Simulation summary

formula	space group	system	functional	bulk modulus [GPa]	experiment
C₃NbTa₂	No. 187	-	PET-OMat-S (machine-learned potential)	232	-
GeNi	No. 221	-	PBE	134	-
rock salt NTi	-	-	PBE	278	bulk modulus 318 GPa (rock-salt)
Ba₃Hf₂O₉Zr	No. 164	-	SevenNet-0+D3(BJ) (machine-learned potential)	165	-
ordered Al₀.₂₅Ga₀.₇₅Bi	No. 215	-	PET-OMAD-S (machine-learned potential)	40	-
NbO₆SnSr₂	No. 123	-	MACE-MPA-0 (machine-learned potential)	130	-
AlN₂Y	No. 187	-	LDA	162	-
C₅Nb₃TaW	No. 160	-	PET-MAD-S 1.6 (machine-learned potential)	267	-
VW2GeSi5	I4mm	-	PET-OMat-S (machine-learned potential)	189	-
Li3Hg	Fm-3m	-	revPBE	33	-
ordered Sn₀.₂₅Ge₀.₂₅Si₀.₅O₂	No. 5	-	rigid-ion Morse (force field)	5	-
ordered Hf₀.₅Ti₀.₅Si₂	No. 22	-	PET-OMat-S (machine-learned potential)	134	-
CTaW	No. 156	-	PET-OMat-S (machine-learned potential)	269	-
ordered Pd₂In₀.₅Ga₀.₅	No. 187	-	MACE-MPA-0 (machine-learned potential)	133	-
PbTiO3	Pm-3m	at 20 GPa	CHGNet 0.3.0 (machine-learned potential)	256	PbTiO3 (tetragonal perovskite, P4mm) at ambient pressure: bulk modulus 88 GPa (single crystal, Brillouin light scattering)
ordered InP₀.₂As₀.₈	No. 160	-	PET-OMAD-S (machine-learned potential)	55	-